Calculations on As2 Mn1 Ni1 Sr1 (space group #119) with r²SCAN yield a site moments (Mn) of 3.52 μB, a site moments (Ni) of -0.43 μB and a site moments (As) of -0.11 μB.